DFT results

At the one-shot HSE06 on r2SCAN+rVV10 orbitals and geometries level, a polar o-phase (Pca21) HfO<sub>2</sub> (110) film with 8 layers of metal ions and vacuum on both sides (polar axis along c, 3 NH<sub>3</sub> adsorbed on each surface per 36 Å² cell) (remark: not checked against measurements; some molecules are loosely bound and turn easily; sensitive to the arrangement of H; the k-mesh can miss a band edge) shows a χ (bulk CBM, two-surface average) of -0.09 eV.